Calculated properties

single Mo adatom on W(110) with Au in a quarter of its top layer by r²SCAN+rVV10 (remark: the added element's arrangement is assumed) -> nearest-neighbour distance to W at the preferred adsorption site 2.42 Å, perpendicular height over the clean surface's highest atom, in the most favorable site 1.44 Å, Bader charge at the most stable site 0.06 e, Hirshfeld spin moment (absolute value) of the adsorbed atom at its global-minimum adsorption site 0.00 μ_B
coincidence interface of Cu(001) with TiN(001), coincidence-site match of 13:9 surface cells, θ = 33.7°, TiN strain 1.5%, 1.5% by r²SCAN (remark: this method missed its lab check; an idealized interface) -> interfacial adhesion energy 1.32 J/m^2, interfacial work of separation, each face keeping its own interfacial atoms 1.44 J/m^2
bare Mo(110), reaction Mo(CO)6 → Mo(CO)5* + CO* at a full inhibitor layer of HCOOH (bound by HCOOH → CHO2* + ½ H2; 7.2 per nm²), 1.54 nm² cell by r²SCAN+rVV10 (remark: the inhibitors move aside, over an unknown barrier) -> Bader atomic charge of the C atom taking part in the reaction, at the transition state 0.67 e
freestanding (001)-oriented HfO2 thin film 12 cation layers thick, cut from the ferroelectric orthorhombic Pca2_1 phase, c-axis polarization, 26 Å² cell, 2 H2O added to each surface, 1 H⁺ relocated from the positively poled to the negatively poled surface by one-shot HSE06 on r²SCAN+rVV10 orbitals and geometries (remark: not checked against measurements; sensitive to the arrangement of H; the k-mesh can miss a band edge) -> bulk-based EA of the positively polarized surface 0.83 eV, electron affinity (EA) based on the bulk conduction band edge, on the face with negative polarisation charge -0.49 eV
gaseous AlI, name: aluminium monoiodide by ωB97M-V//ωB97X-D3(BJ) -> Al-centred 3p character of the orbital holding the additional electron in the structurally relaxed anion 92 %, I-centred 5p character of the orbital holding the additional electron in the structurally relaxed anion 6 %, rms radius of the added electron's orbital at the anion equilibrium geometry 2.7 Å
gas-phase reaction Si(CH3)3(OCH3) + cyclo[OSiH2OSiH2OSiH2OSiH2] → Si(CH3)3(OSiH2OSiH2OSiH2OSiH2OCH3), second reactant: a molecular model of a siloxane ring of four Si; surface modeled: silica by transition-state theory with Eckart tunneling on ωB97M-V//ωB97X-D3(BJ) (remark: not checked against measurements) -> log10 of the bimolecular rate constant in cm³/(molecule·s) at 100 °C (high-pressure limit) -31.6, log10 of the bimolecular rate constant in cm³/(molecule·s) at 200 °C (high-pressure limit) -28.6, log10 of the bimolecular rate constant in cm³/(molecule·s) at 300 °C (high-pressure limit) -26.6, log10 of the bimolecular rate constant in cm³/(molecule·s) at 400 °C (high-pressure limit) -25.1
t-MoSi2(110)/Si-terminated 3C-SiC(111) coincidence interface containing interstitial C, 1 solute per 0.71 nm², 4:9 surface unit cell match, twist angle 0.1°, SiC strain -2% and -2.3% by RPBE (remark: the same calculation in r2SCAN missed its lab check; an idealized interface, with no sites tried inside the SiC; includes a transfer of charge that parted faces wouldn't have) -> Rice-Wang strengthening energy per solute atom (positive = strengthening, negative = embrittling), solute remaining on the SiC surface 0.06 eV
a vacancy of Mo beside an adatom of H in free-standing monolayer 2H-MoS2 by r²SCAN+rVV10 (remark: such values missed their lab check) -> transition level ε(-/2-) measured from the VBM 2.03 eV, transition level ε(-/2-) measured down from the CBM -0.26 eV, vacuum-referenced (-1/-2) charge transition level -4.13 eV